Computed values

| Compound | Symmetry | System | Theory | Result |
|---|---|---|---|---|
| Y2WMoGe2C | Cm | constrained to the Y2WMoSi2C lattice | r²SCAN | DOS within ~0.2 eV of EF 0.232 states/eV per atom |
| ZrWCrC | P-6m2 | - | LDA | DOS within ~0.2 eV of EF 1.016 states/eV per atom |
| MgPtGa | I4mm | - | LDA | DOS within ~0.2 eV of EF 0.273 states/eV per atom; mean magnitude of the group velocity on the Fermi surface 8.462 10⁵ m/s |
| TiIrSi | P-62m | - | LDA | DOS within ~0.2 eV of EF 0.690 states/eV per atom |
| CaSc2FeO6 | R-3 | - | MVS | DOS within ~0.2 eV of EF 0.463 states/eV per atom; spin polarization around the Fermi energy 100 %; maximum local spin moment 3.475 Bohr magnetons |
| Ta4Mo3 | I4/mmm | - | r2SCAN-L | DOS within ~0.2 eV of EF 0.894 states/eV per atom |
| Ce2Pt4ZnAl3 | P-4m2 | constrained to the Ce2Pt4ZnSn3 lattice | LDA | DOS within ~0.2 eV of EF 2.418 states/eV per atom; spin polarization around the Fermi energy 62.33 %; maximum local spin moment 0.801 Bohr magnetons |
| Zr3GeAs | Cmcm | - | r2SCAN+D3(BJ) | DOS within ~0.2 eV of EF 0.665 states/eV per atom |